DFT results

1. MoGe2O6 (C2/c), (001) surface plane, 5.3 Å thin film: HSE06 net magnetic moment 0.00 μB per atom
2. TiNi8 (I4/mmm), (100) surface plane, 3.7 Å thin film: PBEsol+SOC net magnetic moment 0.46 μB per atom
3. FeNb2S6 (C2/m): rVV10 net magnetic moment 0.23 μB per atom
4. MnSe2O5 (C2/c): HSE06 net magnetic moment 0.62 μB per atom
5. NbV4Fe5 (P4/mmm): PBEsol net magnetic moment 0.15 μB per atom
6. HoAu2 (I4/mmm), (001) surface plane, 9.0 Å thin film: PBEsol+SOC net magnetic moment 1.14 μB per atom
7. CsCo3O6 (C2/m), (010) surface plane, 8.4 Å thin film: PBEsol net magnetic moment 0.40 μB per atom
8. Fe2Co3Ga (P-3m1): HSE06 net magnetic moment 1.70 μB per atom
9. Pu2Ni2In (P4/mbm): HSE06 (remark: not the ground state) net magnetic moment 2.05 μB per atom
10. Fe5CoNi4, (110)-oriented film, thickness ≈ 8 Å, indexed as {310} in the underlying tetragonal cell: PBEsol net magnetic moment 1.78 μB per atom
11. RuPt2O6 (P-31m): LDA net magnetic moment 0.19 μB per atom
12. MoCoSi (F-43m): LDA net magnetic moment 0.00 μB per atom